DFT results

## As4Ca4GaLi (Cm, monoclinic), +0.8% uniaxial strain along [001]
PBE results
lattice parameter along the a axis: 15.99 angstrom
unit cell dimension b: 4.232 angstrom
unit-cell edge length c: 7.284 angstrom
calculated density: 3.616 g/cm³
mean distance to the closest neighbouring atom: 2.685 angstrom
minimum first-shell distance around As: 2.476 angstrom

## V3Cu3AlO8 (C2/m)
PBE+U results
lattice parameter along the a axis: 11.00 angstrom
unit cell dimension b: 7.320 angstrom
unit-cell edge length c: 6.025 angstrom
interaxial angle β in the conventional cell: 121.5 degrees

## GeSSe (P3m1)
PBE+D3(BJ) results
lattice parameter along the a axis: 3.502 angstrom
unit-cell edge length c: 11.74 angstrom
calculated density: 4.891 g/cm³
mean distance to the closest neighbouring atom: 2.495 angstrom
minimum first-shell distance around S: 2.445 angstrom
d_max from S to its first coordination shell: 2.447 angstrom
lab value: GeSSe (α): density = 4 g/cm³

## Ta3Nb2Ru5 (P4/mmm), -2% biaxial strain in the (110) plane
PBEsol results
lattice parameter along the a axis: 3.034 angstrom
unit-cell edge length c: 16.62 angstrom
calculated density: 13.41 g/cm³
mean distance to the closest neighbouring atom: 2.649 angstrom
minimum first-shell distance around Ru: 2.619 angstrom
d_max from Ru to its first coordination shell: 3.182 angstrom

## CuP2Si (I-42d, tetragonal), +2.4% biaxial strain in the (001) plane
PBE results
lattice parameter along the a axis: 5.445 angstrom
unit-cell edge length c: 10.03 angstrom
calculated density: 3.432 g/cm³
mean distance to the closest neighbouring atom: 2.294 angstrom
minimum first-shell distance around Si: 2.290 angstrom
d_max from Si to its first coordination shell: 2.290 angstrom

## ordered Ge1.5Si1.5N4 (Imm2, orthorhombic), +1.5% uniaxial strain along [100]
PBE results
lattice parameter along the a axis: 5.768 angstrom
unit cell dimension b: 5.711 angstrom
unit-cell edge length c: 8.003 angstrom
calculated density: 5.218 g/cm³
mean distance to the closest neighbouring atom: 1.875 angstrom
minimum first-shell distance around N: 1.818 angstrom

## In2GaAlO6 (R3), at 2.5 GPa
PBE results
lattice parameter along the a axis: 5.240 angstrom
unit-cell edge length c: 13.68 angstrom
calculated density: 6.465 g/cm³
mean distance to the closest neighbouring atom: 1.967 angstrom
minimum first-shell distance around Ga: 1.957 angstrom
d_max from Ga to its first coordination shell: 2.116 angstrom

## CoPdPt2Si4 (Pm, monoclinic), -1% biaxial strain in the (100) plane
PBE results
lattice parameter along the a axis: 5.500 angstrom
unit cell dimension b: 3.472 angstrom
unit-cell edge length c: 5.935 angstrom
calculated density: 9.784 g/cm³
mean distance to the closest neighbouring atom: 2.363 angstrom
minimum first-shell distance around Pt: 2.408 angstrom

## Al3AsGa3P5 (Pmm2, orthorhombic)
PBE results
lattice parameter along the a axis: 3.922 angstrom
unit cell dimension b: 11.77 angstrom
unit-cell edge length c: 5.539 angstrom
calculated density: 3.376 g/cm³
mean distance to the closest neighbouring atom: 2.390 angstrom

## CPtSiSn (P3m1, trigonal), -0.75% biaxial strain in the (0001) plane
rev-vdW-DF2 results
lattice parameter along the a axis: 3.240 angstrom
unit-cell edge length c: 14.14 angstrom
calculated density: 9.138 g/cm³
mean distance to the closest neighbouring atom: 2.136 angstrom
minimum first-shell distance around Sn: 2.150 angstrom
d_max from Sn to its first coordination shell: 2.220 angstrom

## Co3PtS2Sn (R-3m, rhombohedral), -0.8% uniaxial strain along [0001]
PBEsol results
lattice parameter along the a axis: 5.190 angstrom
unit-cell edge length c: 13.00 angstrom
calculated density: 9.112 g/cm³
mean distance to the closest neighbouring atom: 2.271 angstrom
minimum first-shell distance around Co: 2.133 angstrom
d_max from Co to its first coordination shell: 2.133 angstrom

## ClPSb2 (P3m1, trigonal), at 1.5 GPa
PBEsol results
lattice parameter along the a axis: 3.754 angstrom
unit-cell edge length c: 23.48 angstrom
calculated density: 5.388 g/cm³
mean distance to the closest neighbouring atom: 2.773 angstrom
minimum first-shell distance around P: 2.570 angstrom
d_max from P to its first coordination shell: 2.625 angstrom

## BiSbSeTe2 (C2/m, monoclinic)
r2SCAN+D3(BJ) results
lattice parameter along the a axis: 20.56 angstrom
unit cell dimension b: 4.246 angstrom
unit-cell edge length c: 7.372 angstrom
calculated density: 6.912 g/cm³
mean distance to the closest neighbouring atom: 2.996 angstrom
interaxial angle β in the conventional cell: 96.78 degrees

## Chevrel-phase Mo6PbS8, +3% biaxial strain in the (0001) plane
PBEsol results
lattice parameter along the a axis: 9.359 angstrom
unit-cell edge length c: 11.30 angstrom
calculated density: 6.039 g/cm³
mean distance to the closest neighbouring atom: 2.426 angstrom
minimum first-shell distance around Mo: 2.375 angstrom
d_max from Mo to its first coordination shell: 2.713 angstrom
lab value: unstrained Mo6PbS8 (Chevrel, R-3): density = 6.18 g/cm³; unstrained Mo6PbS8 (R-3): a = 9.2, c = 11.43 Å

## CoRh2O4 (Fd-3m)
PBE+U results
lattice parameter along the a axis: 8.596 angstrom
lab value: a = 8.501 Å (spinel, quenched from 1073 K, X-ray diffraction)

## Ta2NbMoC4 (C2/m), -1.5% biaxial strain in the (100) plane
PBEsol results
lattice parameter along the a axis: 10.46 angstrom
unit cell dimension b: 3.071 angstrom
unit-cell edge length c: 5.342 angstrom
calculated density: 11.76 g/cm³
mean distance to the closest neighbouring atom: 2.181 angstrom
minimum first-shell distance around Mo: 2.194 angstrom